DFT results

cubic LuRh$_{2}$(100) on top of tetragonal Cu$_{2}$WS$_{4}$(001) by r2SCAN+rVV10 with HSE06 band edges (remark: this method failed a lab check: a barrier's change between two metals on one substrate) -> n-type Schottky barrier 0.653 eV, p-type Schottky barrier 1.65 eV
film of tetragonal SrWO$_{4}$(001) on tetragonal CaGeN$_{2}$(001) by r2SCAN+rVV10 -> interface separation energy 1.27 J/m2, shortest nearest-neighbor distance across the interface 2.37 Å, interface dipole -0.0368 eV
film of InSe(0001) (P6$_{3}$/mmc) on rhombohedral MoS$_{2}$(0001) by r2SCAN+rVV10 -> interface separation energy 0.244 J/m2, shortest nearest-neighbor distance across the interface 3.38 Å, interface dipole 0.0283 eV
Ba$_{4}$PdN$_{2}$Br [R$\bar{3}$m, rhombohedral] by r2SCAN+rVV10 -> B$_{0}$ 44 GPa
P42/mnm MgF2(110) on Fm-3m K2PdCl6(111) by r2SCAN+rVV10 -> interface separation energy 0.281 J/m2, shortest nearest-neighbor distance across the interface 2.71 Å, interface dipole 0.738 eV
Fm-3m TaC(100) on Fm-3m MgO(100) by r2SCAN+rVV10 with HSE06 band edges (remark: this method failed a lab check: a barrier's change between two metals on one substrate) -> n-type Schottky barrier 3.02 eV, p-type Schottky barrier 3.67 eV
ThNi2RuBe2 [Cmmm] by r2SCAN -> E$_{f}$ -0.47 eV/atom
HgMgTe (Hg fraction 0.6875)/Hg$_{0.375}$Cd$_{0.625}$Se$_{0.625}$Te$_{0.375}$ heterostructure (substrate: CdTe(001)) by HSE06 + SOC -> conduction band discontinuity ΔE$_{c}$ (positive if higher in the second layer) -0.264 eV, valence band discontinuity ΔE$_{v}$ (positive if higher in the first layer) 0.132 eV, computed bandgap of the first layer 0.524 eV, computed bandgap of the second layer 0.393 eV
CrB$_{2}$ [R$\bar{3}$m, rhombohedral] by r2SCAN -> computed energy gap 0.00 eV [experiment: CrB2 (P6/mmm): band gap = 0 eV (a metal, no gap)]
orthorhombic InGaN$_{2}$(100) [wurtzite (11-20)]/hexagonal YCuO$_{2}$(11$\bar{2}$0) stack, lattice match 2 by r2SCAN+rVV10 with HSE06 band edges -> valence band discontinuity ΔE$_{v}$ (positive if higher in the film) 0.474 eV, conduction band discontinuity ΔE$_{c}$ (positive if higher in the film) -1.86 eV
film of cubic CsF(110) on SnSe(100) (Pnma) by r2SCAN+rVV10 -> interface separation energy 0.340 J/m2, shortest nearest-neighbor distance across the interface 2.19 Å, interface dipole -1.58 eV
Zr$_{6}$Al$_{2}$O [Fm$\bar{3}$m, cubic] by r2SCAN -> crystal density 5.92 g/cm^3, energy above the convex hull of competing phases 73 meV/atom, cohesion energy 5.78 eV/atom, total density of states (TDOS) at E$_{F}$ 0.16 per eV per atom
Mo3Ge on Si(111) by r2SCAN -> interfacial energy 0.823 J/m2
film of cubic Al(100) on monoclinic NdB$_{3}$O$_{6}$(10$\bar{1}$) by r2SCAN+rVV10 (remark: this method failed a lab check: work of separation) -> interface separation energy 0.368 J/m2
film of cubic MgO(100) on orthorhombic In$_{4}$Se$_{3}$(010) by r2SCAN+rVV10 -> interface separation energy 0.245 J/m2, shortest nearest-neighbor distance across the interface 2.84 Å, interface dipole -0.743 eV
Pt(001) on BaO-ended BaZrO3(001) (cubic perovskite structure) by r2SCAN+rVV10 -> interfacial separation 2.45 Å
cubic MgSe$_{2}$(100)/orthorhombic GeF$_{2}$(011) stack by r2SCAN+rVV10 with HSE06 band edges -> valence band discontinuity ΔE$_{v}$ (positive if higher in the film) 1.49 eV, conduction band discontinuity ΔE$_{c}$ (positive if higher in the film) -0.982 eV
film of tetragonal ZrO$_{2}$(001) on cubic Ge(100) by r2SCAN+rVV10 -> interface separation energy 0.809 J/m2, shortest nearest-neighbor distance across the interface 1.93 Å, interface dipole -0.104 eV
film of cubic SrF$_{2}$(111) on tetragonal CaCrO$_{4}$(100) by r2SCAN+rVV10 -> interface separation energy 0.644 J/m2, shortest nearest-neighbor distance across the interface 2.23 Å, interface dipole -0.419 eV
Fm-3m BaF2(110) on Fm-3m KCl(100), fit 3 by r2SCAN+rVV10 with HSE06 band edges -> valence band discontinuity ΔE$_{v}$ (positive if higher in the film) -1.24 eV, conduction band discontinuity ΔE$_{c}$ (positive if higher in the film) 1.00 eV
cubic GaSb(110)/orthorhombic BaCeO$_{3}$(001) stack by r2SCAN+rVV10 with HSE06 band edges -> valence band discontinuity ΔE$_{v}$ (positive if higher in the film) 3.11 eV, conduction band discontinuity ΔE$_{c}$ (positive if higher in the film) -0.174 eV
film of tetragonal Mg$_{2}$NF(001) on cubic LiF(100) by r2SCAN+rVV10 -> interface separation energy 1.06 J/m2, shortest nearest-neighbor distance across the interface 2.02 Å, interface dipole 0.0742 eV
P-3m1 Ti2O(0001) on Imm2 Cu2SnTe3(101) by r2SCAN+rVV10 -> interface separation energy 2.62 J/m2, shortest nearest-neighbor distance across the interface 2.50 Å, junction contact potential 0.424 eV
P63mc ZnO(10-10) on P-1 HfZrO4(101) [baddeleyite (-101)] by r2SCAN+rVV10 with HSE06 band edges -> valence band discontinuity ΔE$_{v}$ (positive if higher in the film) 0.266 eV, conduction band discontinuity ΔE$_{c}$ (positive if higher in the film) -2.58 eV
In4GaN5 [Cmc21], (010) surface by r2SCAN -> ionisation energy 5.32 eV
film of tetragonal KrF$_{2}$(112) on orthorhombic AlO$_{2}$H(100) by r2SCAN+rVV10 -> interface separation energy 0.377 J/m2, shortest nearest-neighbor distance across the interface 2.29 Å, interface dipole -0.0531 eV
orthorhombic CaCl$_{2}$(010)/orthorhombic SrY$_{2}$O$_{4}$(001) stack by r2SCAN+rVV10 with HSE06 band edges -> valence band discontinuity ΔE$_{v}$ (positive if higher in the film) -0.808 eV, conduction band discontinuity ΔE$_{c}$ (positive if higher in the film) 0.936 eV
film of cubic PbSe(100) on orthorhombic GeAsSe(001) by r2SCAN+rVV10 -> interface separation energy 0.306 J/m2, shortest nearest-neighbor distance across the interface 3.38 Å, interface dipole -0.0562 eV
Y$_{2}$InGe$_{2}$ [P4/mbm, tetragonal], (110) surface plane by r2SCAN -> WF 3.53 eV
film of cubic SrO(100) on tetragonal AgTcO$_{4}$(001) by r2SCAN+rVV10 -> interface separation energy 0.851 J/m2, shortest nearest-neighbor distance across the interface 2.39 Å, interface dipole -2.22 eV
rhombohedral PtCoO$_{2}$(01$\bar{1}$2) on top of tetragonal AgInS$_{2}$(101) by r2SCAN+rVV10 with HSE06 band edges (remark: this method failed a lab check: a barrier's change between two metals on one substrate) -> n-type Schottky barrier -0.218 eV, p-type Schottky barrier 1.67 eV
gold–cobalt interface by r2SCAN -> interfacial energy 0.851 J/m2, ideal work of adhesion 2.42 J/m2